Simulation summary

When tantalum-doped 2H-MoS₂ (P63/mmc) at a doping level of 7.7×10²⁰ atoms/cm³ (4.17% Mo-site substitution) (layered bulk crystal, periodic neutral dopants, pristine r2SCAN+rVV10 cell, no SOC) is calculated with TASK on r²SCAN+rVV10 geometries (remark: not checked against measurements), the energy of the conduction valley at K relative to the valley between Γ and K (undoped host) is -0.072 eV and the change on doping in the energy of the conduction valley at K relative to the valley between Γ and K is 0.033 eV.